- amorphous InGaZnO4 (cooled at 3 K/ps), Ga atom (bonded to 4 O; 3.74 Å from the defect) at an O vacancy holding one H (charge +1; as H on metal; the missing O was bonded to 3 In; nearest metals In at 2.1 Å, In at 2.1 Å, In at 2.2 Å, Zn at 2.9 Å and Ga at 3.4 Å): r2SCAN (remark: not checked against measurements; a learned potential made the glass; without the cell's charged background, about 0.2 eV higher per unit of positive charge; with the core hole its sign may differ) initial-state Ga 1s core-level binding energy shift relative to the Ga average in the defect-free film 0.65 eV, change in the atom's initial-state Ga 1s binding energy on introducing the defect 0.08 eV
- amorphous Ga2O3 (a-Ga2O3), Ga atom (bonded to 5 O; 2.96 Å from the defect) at an O vacancy (charge +2; the missing O was bonded to 3 Ga; nearest metals Ga at 2.4 Å, Ga at 2.4 Å, Ga at 3.0 Å, Ga at 3.2 Å and Ga at 3.5 Å): r2SCAN (remark: not checked against measurements; a learned potential made the glass; includes a lasting rearrangement of the glass; without the cell's charged background, about 0.2 eV higher per unit of positive charge; with the core hole its sign may differ) initial-state Ga 1s core-level binding energy shift relative to the Ga average in the defect-free film -0.06 eV, change in the atom's initial-state Ga 1s binding energy on introducing the defect 0.17 eV